Calculated properties

Crystal; Space group; System; Theory; Remark; ΔHf [eV/atom]
Cd2SnGeAs4; I-4; -; DFT (r2SCAN); -; -0.18
RuCuAl; F-43m; -; MS2; -; 0.26
TaMoTe4; -; 2D sheet; PET-OMat-S (machine-learned potential); -; -0.31
GeSiCSn; R3m; -; PET-OMat-S (machine-learned potential); doubtful: it includes the strain energy of another functional's geometry; 0.46
Sc2In2BN5; R3m; -; PET-OMat-S (machine-learned potential); -; -0.30
MgZn2O3; P3m1; P3m1 order with 17% unlike pairs; DFT-PBEsol; doubtful: it includes the strain energy of another functional's geometry; -1.83
Mg2Al5; C2/m; -; PET-OMAD-S (machine-learned potential); -; 0.03
CoPO4; P3121; -; DFT (LDA); doubtful: it includes the strain energy of another functional's geometry; -1.80
Pb3Mn2Ge4O14; P321; -; PBE+U; -; -1.87
ordered Ca0.5Sr0.5F2; R-3m; -; DFT (r2SCAN); doubtful: it includes the strain energy of another functional's geometry; -4.21
Ti5NbN6; P-3m1; -; MACE-MPA-0 (machine-learned potential); -; -1.65
MoSeTe; C2/m; -; rev-vdW-DF2; -; -0.46